MoInO3 [No. 155] was studied in r²SCAN+U, where its E_f equals -1.89 eV/atom.
Co2LiO4 [No. 15] (double counting: following, bands: pbesol, kelvin: 600) was studied in PBEsol+DMFT at 600 K, where its share of the density of states projected onto magnetic ions at the poorer edge of that gap equals 67 %.
Within DFT (r2SCAN), VBiO4 [No. 160] is found to have a magnetic moment per atom of 0.00 μ_B/atom.
RuTc5Sb [No. 2] was studied in DFT (r2SCAN), where its crystallographic density D_x equals 10.09 g/cm^3, its ΔE vs. competing phases equals 100 meV/atom, its atomization energy per atom equals 5.71 eV/atom and its N(E_F) equals 0.71 per eV per atom.
Within DFT (r2SCAN), Al2GaScO6 [No. 146] is found to have a crystallographic density D_x of 4.65 g/cm^3 and an atomization energy per atom of 6.20 eV/atom.
Within DFT (r2SCAN), CdHg3Rb3 [No. 12] is found to have a magnetic moment per atom of 0.00 μ_B/atom.
Within r²SCAN+rVV10, OsPdS3 [No. 14] is found to have a crystallographic density D_x of 8.06 g/cm^3, a ΔE vs. competing phases of 205 meV/atom, an atomization energy per atom of 4.75 eV/atom and a N(E_F) of 0.10 per eV per atom.
WMo3N6 [P6322] was studied in DFT (r2SCAN), where its crystallographic density D_x equals 8.42 g/cm^3, its ΔE vs. competing phases equals 27 meV/atom, its atomization energy per atom equals 5.87 eV/atom and its N(E_F) equals 0.06 per eV per atom.
Ruddlesden-Popper SrLa2Al2O7 [I4/mmm] was studied in hybrid DFT (HSE06), where its E_f equals -3.33 eV/atom.
Within DFT (r2SCAN), Ag2GaO4B [No. 147] is found to have an E_f of -1.47 eV/atom.
Within r²SCAN+rVV10, AlIn2AsP2 [No. 1] is found to have a crystallographic density D_x of 4.46 g/cm^3, a ΔE vs. competing phases of 20 meV/atom and an atomization energy per atom of 3.66 eV/atom.
The (111) surface plane of AlNiBO4 [No. 62] was studied in DFT (r2SCAN), where its surface energy σ equals 1.67 J m-2.
Within DFT (r2SCAN), AlNi6Co5 [No. 47] is found to have an E_f of -0.13 eV/atom.
Within DFT (r2SCAN), BeRbSb [No. 62] is found to have a calculated minimum direct band gap of 1.27 eV.
Within DFT (r2SCAN), Zn2MnHf [No. 4] is found to have an E_f of -0.19 eV/atom.
The (11-22) surface plane of Zr3O [No. 180] was studied in DFT-PBEsol, where its work function equals 3.44 eV.